formula, space group, method, remark, result, observed
tetragonal Ca2ZrTiO6, "P4mm, tetragonal", rigid-ion Morse (force field), doubtful: it relaxed to a cell whose proportions differ from the given one's by over 8%, isotropic shear modulus μ (Hill approximation) 82.49 GPa; VRH Young's modulus 209.9 GPa; total energy with respect to the P4/mmm structure -14.65 meV/atom; ν_H 0.272; v_L (polycrystal) 8.014 km s⁻¹; transverse wave speed c_T in a polycrystalline solid 4.483 km s⁻¹, -
monoclinic PbSi5C3Ge3, "Cm, monoclinic", SevenNet-0 (machine-learned potential), -, isotropic shear modulus μ (Hill approximation) 25.89 GPa; VRH Young's modulus 70.88 GPa; ν_H 0.369; v_L (polycrystal) 4.926 km s⁻¹; transverse wave speed c_T in a polycrystalline solid 2.244 km s⁻¹; elastic Debye temperature θ_D 297.7 K, -
trigonal LiInSeTe, "P3m1, trigonal", DFT-PBE, -, isotropic shear modulus μ (Hill approximation) 12.85 GPa; VRH Young's modulus 34.28 GPa; single-crystal elastic constant C11 68.23 GPa; single-crystal elastic constant C12 33.17 GPa; single-crystal elastic constant C13 15.67 GPa, -
orthorhombic RbV2O5, "Pmmn, orthorhombic", DFT-PBEsol, -, isotropic shear modulus μ (Hill approximation) 26.30 GPa; VRH Young's modulus 65.65 GPa; maximum site-projected spin moment 0.359 μ_B; ν_H 0.248; v_L (polycrystal) 4.663 km s⁻¹; transverse wave speed c_T in a polycrystalline solid 2.699 km s⁻¹, -
cubic Cs2PtH6, "Fm-3m, cubic", DFT (r2SCAN), -, isotropic shear modulus μ (Hill approximation) 5.64 GPa; VRH Young's modulus 14.93 GPa; single-crystal elastic constant C11 21.14 GPa; single-crystal elastic constant C12 10.54 GPa; single-crystal elastic constant C44 5.88 GPa, -
tetragonal Ga5InN6, "P4/mmm, tetragonal", PET-MAD-S 1.6 (machine-learned potential), -, isotropic shear modulus μ (Hill approximation) 132.5 GPa; VRH Young's modulus 334.2 GPa; single-crystal elastic constant C11 451.6 GPa; single-crystal elastic constant C12 68.41 GPa; single-crystal elastic constant C13 180.0 GPa; single-crystal elastic constant C33 339.4 GPa, -
cristobalite-type boron orthophosphate, "I-4, tetragonal", DFT (r2SCAN), -, isotropic shear modulus μ (Hill approximation) 65.58 GPa; VRH Young's modulus 146.6 GPa; single-crystal elastic constant C11 159.1 GPa; single-crystal elastic constant C12 -39.55 GPa; single-crystal elastic constant C13 50.36 GPa, -
orthorhombic WMo3Ag2Pt2, "Pmm2, orthorhombic", PET-OMat-S (machine-learned potential), -, isotropic shear modulus μ (Hill approximation) 59.94 GPa; VRH Young's modulus 165.0 GPa, -
Ba3P, P63/mcm, MACE-MPA-0 (machine-learned potential), -, isotropic shear modulus μ (Hill approximation) 3.20 GPa; VRH Young's modulus 8.33 GPa; single-crystal elastic constant C11 10.98 GPa; single-crystal elastic constant C12 3.50 GPa; single-crystal elastic constant C13 2.38 GPa; single-crystal elastic constant C33 28.85 GPa, -
monoclinic Bi4O4SeTe, "C2/m, monoclinic", MACE-MPA-0 (machine-learned potential), -, isotropic shear modulus μ (Hill approximation) 26.70 GPa; VRH Young's modulus 72.56 GPa; ν_H 0.359; v_L (polycrystal) 3.616 km s⁻¹; transverse wave speed c_T in a polycrystalline solid 1.697 km s⁻¹; elastic Debye temperature θ_D 210.2 K, -
cubic Na2PtH6, "Fm-3m, cubic", MACE-MPA-0 (machine-learned potential), -, isotropic shear modulus μ (Hill approximation) 19.40 GPa; VRH Young's modulus 48.99 GPa; single-crystal elastic constant C11 56.49 GPa; single-crystal elastic constant C12 23.37 GPa; single-crystal elastic constant C44 21.56 GPa; ν_H 0.263, -
tetragonal AgCuAl2, "P4/mmm, tetragonal", MACE-MPA-0 (machine-learned potential), -, isotropic shear modulus μ (Hill approximation) 23.24 GPa; VRH Young's modulus 64.60 GPa; single-crystal elastic constant C11 144.1 GPa; single-crystal elastic constant C12 82.45 GPa; single-crystal elastic constant C13 82.84 GPa; single-crystal elastic constant C33 108.7 GPa, -
WZ aluminium arsenide, -, PET-OMat-S (machine-learned potential), -, isotropic shear modulus μ (Hill approximation) 40.36 GPa; VRH Young's modulus 100.8 GPa; single-crystal elastic constant C11 126.2 GPa; single-crystal elastic constant C12 45.31 GPa; single-crystal elastic constant C13 30.14 GPa; single-crystal elastic constant C33 139.3 GPa, "AlAs (F-43m): shear modulus = 42.4 GPa, Young's modulus = 116 GPa"
Ca3ZnSe4, Pm-3m, SevenNet-0 (machine-learned potential), -, isotropic shear modulus μ (Hill approximation) 25.21 GPa; VRH Young's modulus 65.12 GPa; single-crystal elastic constant C11 94.92 GPa; single-crystal elastic constant C12 30.67 GPa; single-crystal elastic constant C44 21.42 GPa; ν_H 0.292, -
orthorhombic InYSc2N4, "Pmm2, orthorhombic", PET-OMAD-S (machine-learned potential), -, isotropic shear modulus μ (Hill approximation) 59.40 GPa; VRH Young's modulus 157.1 GPa; ν_H 0.322; v_L (polycrystal) 6.701 km s⁻¹; transverse wave speed c_T in a polycrystalline solid 3.434 km s⁻¹; elastic Debye temperature θ_D 470.6 K, -
trigonal Ga3Al3P5As, "P3m1, trigonal", PET-OMat-S+D3(BJ) (machine-learned potential), -, isotropic shear modulus μ (Hill approximation) 44.99 GPa; VRH Young's modulus 114.1 GPa; single-crystal elastic constant C11 147.0 GPa; single-crystal elastic constant C12 57.77 GPa; single-crystal elastic constant C13 37.99 GPa; single-crystal elastic constant C33 175.2 GPa, -